Calculated properties

Within r2SCAN, langasite-type La3Ga5ZrO14 is found to have an average Bader charge of La of 2.24 e, an average Bader charge of Ga of 1.92 e, an average Bader charge of Zr of 2.66 e and an average Bader charge of O of -1.36 e. Within r2SCAN, Zr3MnGa3 in C2/m is found to have an ωp of 2.02 eV, a root-mean-square Fermi velocity of 2.54 ×10⁵ m/s, a bulk resistivity × electron mean free path of 32.5 ×10⁻¹⁶ Ω m², a ħω_p,min of 1.73 eV, a maximum plasma frequency of 2.22 eV and an electrical resistivity times electron mean free path (ρ·λ) for transport along the best axis of 27.2 ×10⁻¹⁶ Ω m². rhombohedral CsNa2GaF6 in R3 was studied in r²SCAN + spin-orbit coupling, where its VB spin splitting equals 55 meV, its valence-band spin-splitting constant equals 0.29 eV Å and its CB spin splitting equals 0.00 meV. Within r²SCAN shifted to the HSE06 gap, tetragonal Nb9O21(PO4) in I-4 is found to have a zero-frequency electronic refractive index of 2.15, an ε∞ of 4.64, a 589 nm refractive index of 2.23, a long-wavelength birefringence of 0.020, an optical anisotropy Δn (589 nm) of 0.019 and an Abbe no. of 21. rhombohedral Li2PbSnCl6 in R3 was studied in r²SCAN+rVV10, where its energy above hull (E_hull) equals 31 meV per atom, its atomisation energy per atom equals 3.39 eV per atom, its ρ equals 3.86 g/cm^3 and its energy of formation including the spin-orbit interaction equals -1.590 eV per atom. Within r2SCAN, AuInS2 in P63/mmc is found to have a bulk modulus of 58.8 GPa. monoclinic MoHS in P21/m was studied in r²SCAN+rVV10, where its electric field gradient Vzz at Mo equals -4.95 ×10²¹ V/m², its asymmetry parameter of the electric field gradient at Mo equals 0.36, its size of the Mo NMR quadrupolar coupling CQ equals 2.63 MHz, its highest pure quadrupole resonance frequency of molybdenum equals 0.772 MHz, its electric field gradient Vzz at H equals -0.40 ×10²¹ V/m² and its asymmetry parameter of the electric field gradient at H equals 0.83. Rb2PuHfTe4 in P2/m was studied in r²SCAN+rVV10, where its V/N equals 35.4 Å³/atom. orthorhombic ScZn2 in Imma was studied in r2SCAN, where its formation energy from the elements equals -0.41 eV per atom. tetragonal ScZr6In in P4/mmm was studied in r2SCAN, where its partial DOS of Sc 3d states at EF per eV and Sc atom equals 0.78, its partial DOS of Zr 4d states at EF per eV and Zr atom equals 1.01, its partial DOS of In 5s states at EF per eV and In atom equals 0.044 and its partial DOS of In 5p states at EF per eV and In atom equals 0.40. Within r2SCAN, hexagonal SrNi6Ge4 in P-6m2 is found to have an electric field gradient Vzz at Sr of -1.72 ×10²¹ V/m², an asymmetry parameter of the electric field gradient at Sr of 0.00, a size of the Sr NMR quadrupolar coupling CQ of 12.7 MHz and a highest pure quadrupole resonance frequency of strontium of 2.11 MHz. monoclinic MgZrZn11 in C2/m was studied in r2SCAN, where its second-order elastic constant C46 equals -0.5 GPa. tetragonal RuRh2Al3 in P4/mmm was studied in r2SCAN, where its electric field gradient Vzz at Ru equals 4.22 ×10²¹ V/m², its asymmetry parameter of the electric field gradient at Ru equals 0.00, its size of the Ru NMR quadrupolar coupling CQ equals 46.9 MHz, its highest pure quadrupole resonance frequency of ruthenium equals 14.1 MHz, its electric field gradient Vzz at Rh equals -1.84 ×10²¹ V/m² and its asymmetry parameter of the electric field gradient at Rh equals 0.00. hexagonal TbGa2 in P6/mmm was studied in r2SCAN, where its average Bader charge of Tb equals 1.53 e and its average Bader charge of Ga equals -0.76 e. Within r²SCAN+rVV10, hexagonal La3MnGaSe7 in P63 is found to have a largest sphere-integrated spin magnetisation of 4.32 Bohr magnetons, an avg. spin splitting (VBM − 1 eV to VBM) of 0.025 eV, an average spin splitting in the lowest 1 eV of unoccupied states of 0.007 eV and an energy of the most stable non-altermagnetic spin configuration with respect to the most stable altermagnetic one of 0.1 meV per magnetic atom. Within r2SCAN, BaPdPtAl5 in Imm2 is found to have a Ba 5p PDOS per atom integrated over occupied states of 5.9, a mean energy of the filled barium 5p states measured from the Fermi level of -13.25 eV, a Pd 4d PDOS per atom integrated over occupied states of 9.3, a mean energy of the filled palladium 4d states measured from the Fermi level of -4.23 eV, a Pt 5d PDOS per atom integrated over occupied states of 9.1 and a mean energy of the filled platinum 5d states measured from the Fermi level of -4.38 eV. triclinic copper(II) tantalate (CuTa2O6) in P-1 was studied in r2SCAN, where its first-neighbor distance r(Ta–O) equals 1.80 Å and its first-neighbor distance r(Cu–O) equals 1.94 Å. Within r2SCAN, tetragonal Ta6CrPt in I4/mmm is found to have a lightness in the CIE L*a*b* color space of 81, a CIE 1976 a* coordinate of 2, a CIE b* of 5 and a metric chroma C*ab of 5. northupite (Na3Mg(CO3)2Cl) was studied in r2SCAN, where its mean Bader basin volume V_Bader of Na equals 8.9 Å3, its mean Bader basin volume V_Bader of Mg equals 4.6 Å3, its mean Bader basin volume V_Bader of C equals 3.4 Å3, its mean Bader basin volume V_Bader of O equals 15.0 Å3 and its mean Bader basin volume V_Bader of Cl equals 37.9 Å3. tetragonal SrRu4Sn6 in I-42m was studied in r2SCAN, where its partial DOS of Sr 4d states at EF per eV and Sr atom equals 0.35, its partial DOS of Ru 4d states at EF per eV and Ru atom equals 0.88, its partial DOS of Sn 5s states at EF per eV and Sn atom equals 0.025 and its partial DOS of Sn 5p states at EF per eV and Sn atom equals 0.29. Within r²SCAN+U shifted to the HSE06 gap, SrCaMn(PO4)2 in P-1 is found to have a zero-frequency electronic refractive index of 1.67, an ε∞ of 2.79, a 589 nm refractive index of 1.69, a long-wavelength birefringence of 0.020, an optical anisotropy Δn (589 nm) of 0.021 and an Abbe no. of 67. TeOF2 in P21 was studied in r²SCAN+rVV10, where its electron effective mass equals 1.70 mₑ. Within r²SCAN+U+rVV10 shifted to the HSE06 gap, trigonal TlMnSnBr6 in P312 is found to have a refractive index at 589 nm (E ⊥ c) of 2.20 and a refractive index at 589 nm for light polarized along c of 2.09. Within r2SCAN, Mg2GaSbN4 in Pmn21 is found to have an average Bader charge of Mg of 1.70 e, an average Bader charge of Ga of 1.65 e, an average Bader charge of Sb of 2.32 e and an average Bader charge of N of -1.84 e.